According to PBEsol, a zirconium atom occupying an aluminum lattice site in α-Al2O3 (R-3c, No. 167) (zero net charge, N↑ − N↓ = 1) has a nearest-neighbor Zr–O distance of 1.98 Å, a Zr–O distance to the 2nd nearest O atom of 2.06 Å, a d(Zr–O) for the 3rd nearest O atom of 2.08 Å, a 4th shortest Zr–O interatomic distance of 2.18 Å, a 5th shortest Zr–O interatomic distance of 2.18 Å and a 6th shortest Zr–O interatomic distance of 2.20 Å.